Within DFT-r2SCAN, CoAl5 (I4/mcm) is found to have a C11 of 186 GPa, a C12 of 46.1 GPa, a C13 of 73.0 GPa, a C33 of 252 GPa, a C44 of 44.5 GPa and a C66 of 58.1 GPa.
Within DFT-r2SCAN, MgMn2Se4 (Fd-3m) is found to have a site-projected magnetic moment of Mn of 4.00 μ_B and a site-projected magnetic moment of Se of -0.10 μ_B.
BaCu2O8P2 (P-1) was studied in DFT-HSE06, where its calculated minimum direct band gap equals 3.99 eV.
Within DFT-r2SCAN, AlSiW (Fdd2) is found to have an ε_2^inter(0.5 eV) of 7.4, an ε_2^inter(0.75 eV) of 5.4, an ε_2^inter(1 eV) of 4.5, an ε_2^inter(1.25 eV) of 4.9, an ε_2^inter(1.5 eV) of 7.8 and an ε_2^inter(2 eV) of 20.
hureaulite (Mn5(HPO4)2(PO4)2·4H2O) was studied in r2SCAN+U, where its electron density-of-states effective mass equals 0.30 m0, its N_c at room temperature equals 4.2e+18 cm^-3, its E(next same-spin CB) − E(lowest CB) equals 0.92 eV, its energy separation to the opposite-spin conduction band minimum equals 0.11 eV, its effective mass of holes equals 22 m0 and its density-of-states mass m_d* for holes equals 6.4 m0.
B2CoNbNi (I-4m2) was studied in DFT-r2SCAN, where its B_0 equals 295 GPa.
Within DFT-r2SCAN, CuO6SrTe2 (C2/c) is found to have a C11 of 60.2 GPa, a C12 of 23.9 GPa, a C13 of 38.4 GPa, a C22 of 97.4 GPa, a C23 of 51.3 GPa and a C33 of 84.1 GPa.
AcAlH8Na2 (P2/m) was studied in r2SCAN+SOC, where its SOC-induced valence-band spin splitting equals 0.00 meV, its valence-band spin-splitting coefficient α equals 0.00 eV Å, its conduction-electron spin splitting equals 0.00 meV and its conduction-band spin-splitting constant α equals 0.00 eV Å.